Calculated properties

Crystal & Symmetry & Case & Theory & Remark & Result \\
\hline
FeRuO$_{4}$(11-1) surface & P2$_{1}$/c & 0.25 O (out of O) termination above O, from the bulk band edges & DFT (r2SCAN) & - & electron affinity 6.51 eV \\
ordered Hf$_{0.5}$Zr$_{0.5}$O$_{2}$ & Pc & Si$_{Hf}$–Sr$_{Hf}$ pair, modeled as an ordered alloy & hybrid DFT (HSE06) & some electrons of Si_Hf(-2) may be the host's own & binding energy (positive if they attract) (Fermi level at the conduction band's bottom) -0.50 eV \\
SrCd$_{2}$Sb$_{2}$(10-12) surface & P-3m1 & a half-occupied layer of Sr termination above Cd, from the bulk band edges & hybrid DFT (HSE06) & - & ionization potential 3.49 eV \\
CeCu2Zn3 intermetallic & #191 & (10-11)-oriented surface, top layer Zn, then Cu & DFT (r2SCAN) & - & work function 4.21 eV \\
CuRh(SO$_{4}$)$_{2}$(001) surface & C2/m & a half-occupied layer of Cu termination above O & DFT (r2SCAN) & - & surface energy 0.50 J/m² \\
BaSe2 & C2/c & P on Se's site & r²SCAN+rVV10 with HSE06 band edges & - & transition level above valence band (+1/0) 0.14 eV; transition level below conduction band (+1/0) 1.50 eV; transition level above valence band (0/-1) 1.23 eV; transition level below conduction band (0/-1) 0.41 eV \\
LaScSi & I4/mmm & neutral V$_{Sc}$ center, Sc-rich conditions & DFT (r2SCAN) & - & unrelaxed formation energy 2.37 eV; change of net moment -3.2 μB \\
AgNbO(SeO$_{3}$)$_{2}$(110) surface & Cmcm & O termination above a half-occupied layer of Ag, Se and 3 O & r²SCAN+rVV10 & - & outer atoms move out from slab middle (O) 0.33 Å \\